Computed values

HSE06 with spin–orbit coupling predicts that negative charge carriers (e⁻) in Bi3SbS6 (P2_1/m, monoclinic) has a Seebeck coefficient at 300 K (doping 1e+18 per cm³) of -452 μV/K, a Seebeck coefficient at 300 K (doping 1e+19 per cm³) of -259 μV/K, a Seebeck coefficient at 300 K (doping 1e+20 per cm³) of -92 μV/K and a Seebeck coefficient at 300 K (doping 1e+21 per cm³) of -32 μV/K. r²SCAN gives alpha-Zr2N2S a highest phonon frequency of 704 cm-1, a highest longitudinal phonon frequency at gamma of 690 cm-1, a mean phonon frequency of 344 cm-1, a Debye temperature of the mean phonon frequency of 660 K, a widest phonon gap of 24 cm-1 and a zero point energy of 64.0 meV/atom.